{"compound": "Ba5Rh6O18", "space_group": "Im-3", "method": "r2SCAN meta-GGA", "metric chroma (C*)": 5, "L*": 49, "a* (+ red, − green)": -2, "yellowness (b*)": -4, "lowest plasma energy ħω_p over all polarisations [eV]": 0.30, "principal plasma energy ratio ħω_p,mid/ħω_p,max": 0.40}
{"compound": "Hf3Te", "space_group": "No. 221", "method": "r2SCAN, from the Fermi surface", "⟨ħω_p⟩ [eV]": 4.66}
{"compound": "CaB2C2", "space_group": "I4/mcm", "method": "Boltzmann equation in r2SCAN", "r2SCAN BTE coherent share of κ_lat at 300 K [%]": 1.00, "κ_L,max/κ_L,min at 300 K (r2SCAN, BTE)": 3.15, "lattice thermal conductivity along the least conductive direction at 300 K (BTE, r2SCAN) [W/(m·K)]": 14.42, "mean relative phonon linewidth at 300 K (r2SCAN) [%]": 0.5, "orientationally averaged κ_lat at 300 K from r2SCAN [W/(m·K)]": 35.07}
{"compound": "AgCdAlTe3", "space_group": "No. 21", "method": "HSE06 hybrid DFT", "theoretical minimum direct band gap [eV]": 1.59, "theoretical band gap with SOC [eV]": 1.36, "crystal density [g/cc]": 5.41, "E_hull (compound itself excluded from the hull) [meV atom⁻¹]": 16}
{"compound": "CuHg2AlS4", "space_group": "I-4", "method": "DD-r2SCANH with spin-orbit coupling", "theoretical E_g [eV]": 1.30}
{"compound": "Tb3ReB7", "space_group": "No. 63", "method": "phonons alone in r2SCAN, at 300 K", "r2SCAN electron mean free path at 300 K [nm]": 3.8}
{"compound": "HfSnO4", "space_group": "No. 13", "method": "r2SCAN meta-GGA", "V/N [Å3/atom]": 12.0}
{"compound": "SmFeAl4", "space_group": "P21/m", "system": "gap: HSE06, wavelength: 193, period: 100, width: 30, height: 150", "method": "Meep, on r2SCAN", "wire-grid extinction ratio (ER) at λ = 193 nm [dB]": 14.1, "TM transmittance of the wire-grid polarizer at 193 nm [%]": 31}
{"compound": "zinc-blende ZnO", "method": "r2SCAN+rVV10", "theoretical minimum direct band gap [eV]": 1.09, "observed": "band gap 3.27 eV (zinc blende)"}
{"compound": "DyRh2Si2", "space_group": "P4/nmm", "system": "(104) surface", "method": "r2SCAN meta-GGA", "E_surf [J m-2]": 1.77}
{"compound": "Ca2LaRuO6", "space_group": "No. 7", "method": "HSE06 hybrid DFT", "theoretical E_g [eV]": 2.68}
{"compound": "Cu2Al2TeSe3", "space_group": "No. 5", "method": "strained cells' stresses (r2SCAN)", "longitudinal elastic constant c_l (input to AMSET) [GPa]": 108}
{"compound": "SrAu2S2", "space_group": "No. 141", "method": "r2SCAN meta-GGA", "κ_L along the highest-κ direction at 300 K (r2SCAN, BTE) [W/(m·K)]": 1.92}
{"compound": "baddeleyite-type NbON", "method": "the Bethe-Salpeter equation for an X-ray absorption spectrum (on r2SCAN's bands)", "N K-edge XANES first-peak cross section (BSE) [Mb]": 1.63}
{"compound": "ZnScGaO4", "space_group": "R3m", "method": "HSE06 hybrid DFT", "theoretical E_g [eV]": 4.21}
{"compound": "α-BeSO4", "method": "r2SCAN meta-GGA", "crystal density [g/cc]": 2.50, "E_hull (compound itself excluded from the hull) [meV atom⁻¹]": -186, "cohesive energy (E_coh) [eV/atom]": 4.97, "observed": "density 2.5 g/cm³ (tetragonal, 298 K)"}
{"compound": "SrGd2Se4", "space_group": "No. 122", "method": "r2SCAN with the gap of HSE06, with independent particles", "film extinction coefficient at 365 nm": 0.47, "film refractive index at 365 nm": 3.46}
{"compound": "Tl8S3Cl2(20-1) surface", "space_group": "No. 12", "method": "r2SCAN+rVV10", "E_surf [J m-2]": 0.27}
{"compound": "Ce3HfSb5", "space_group": "No. 193", "method": "r2SCAN meta-GGA", "V/N [Å3/atom]": 27.8}
{"compound": "Hg2CdZnS4", "space_group": "No. 121", "method": "r2SCAN meta-GGA", "lattice thermal conductivity along the a axis at 300 K from the Boltzmann transport equation with r2SCAN [W/(m·K)]": 1.43, "component of the lattice thermal conductivity tensor along b at 300 K (DFT-r2SCAN, BTE) [W/(m·K)]": 1.43, "c-axis lattice thermal conductivity at 300 K from the Boltzmann transport equation with r2SCAN [W/(m·K)]": 0.75, "phonon mean free path at which the normalized cumulative κ_L reaches 0.5 (BTE with r2SCAN, T = 300 K) [nm]": 8.5, "average LTC at 300 K excluding isotope scattering, from r2SCAN Boltzmann transport calculations [W/(m·K)]": 1.22, "relative weight of four-phonon processes in the scattering of heat-conducting phonons at 300 K (r2SCAN Boltzmann transport) [%]": 38.6}
{"compound": "NaCa4B3N6", "space_group": "No. 229", "method": "HSE06 hybrid DFT", "theoretical minimum direct band gap [eV]": 3.93}
{"compound": "La3As2Cl", "space_group": "Immm", "method": "r2SCAN meta-GGA", "ΔH_f [eV/atom]": -1.93}
{"compound": "Zr4CuGe", "space_group": "No. 97", "method": "r2SCAN meta-GGA", "intrinsic resistivity at 300 K [uOhm cm]": 99.7}
{"compound": "ordered Mg0.125Cd0.875Te", "space_group": "No. 216", "method": "r2SCAN+rVV10", "bulk modulus B_0 [GPa]": 42}